{"compound": "Pd3Au", "space_group": "Pmm2, orthorhombic", "method": "DFT (r2SCAN)", "remark": "doubtful", "Fermi-surface average of vF [10⁵ m/s]": 2.320}
{"compound": "NaLiTa2S4", "space_group": "P-3m1", "system": "-0.5% biaxial strain in the (0001) plane", "method": "LDA+SOC", "strain-induced change in total energy [meV atom⁻¹]": 0.588, "mean in-plane stress σ∥ (positive = tensile) [GPa]": -1.202}
{"compound": "HfZrRuN3", "space_group": "P3m1", "method": "DFT-PBEsol", "volume [Å^3/atom]": 10.8}
{"compound": "InGa4Al2P7", "space_group": "R3m, rhombohedral", "method": "PET-OMat-S (machine-learned potential)", "min. optical phonon freq. at Γ (imag. as negative) [cm^-1]": 41.37, "isotropic average of the lattice thermal conductivity tensor at 300 K [W m⁻¹ K⁻¹]": 30.03, "κL perpendicular to c at 300 K [W m⁻¹ K⁻¹]": 34.80, "lattice contribution to the c-axis thermal conductivity at 300 K [W m⁻¹ K⁻¹]": 20.49, "isotopically pure lattice thermal conductivity κ_pure at 300 K, averaged over x, y and z [W m⁻¹ K⁻¹]": 30.74}